## isolated Co adatom on Co(0001) with 0.25 ML of In substituted into the surface layer
r2SCAN+rVV10 results
remark: not checked against measurements; the adatom is metastable, as it's lower once it enters or rearranges the surface; the added element's arrangement is assumed
hopping diffusion barrier in the easiest direction: 0.738 eV
barrier for exchange with a surface atom: 1.372 eV

## isolated Co atom on Ru(0001) precovered with 1/4 monolayer of S
PBEsol results
remark: not checked against measurements; the added element's arrangement is assumed
hopping diffusion barrier in the easiest direction: 0.407 eV

## a single Ru adatom on two layers of pseudomorphic Ru on Cu(111)
RPBE results
remark: not checked against measurements; the adatom is partly embedded, or the surface buckles under it; probably depends on the cell's size; functionals disagree on its spin; the added element's arrangement is assumed
hopping diffusion barrier in the easiest direction: 1.345 eV

## lone Ti ad-atom on Mo(100)
PBEsol results
remark: the same calculation in r2SCAN+rVV10 missed its lab check on barriers
hopping diffusion barrier in the easiest direction: 0.781 eV